Computed values

N_O in amorphous Ga-Zn oxide (Ga:Zn = 1:1), at an O site with original bond lengths of 1.86 and 1.87 Å (Ga–O) and 1.93 Å (Zn–O) / DFT-r2SCAN (remark: a learned potential made the glass; not checked against measurements, and a related check on crystals missed; one site in one model) / reaction energy ΔE for V_O (charge 0) + ½N2 → filled site (charge -1) with E_F at the conduction band minimum (negative if favourable): 0.14 eV / reaction energy ΔE for V_O (charge +2) + ½N2 → filled site (charge -1) with E_F at the conduction band minimum (negative if favourable): -0.64 eV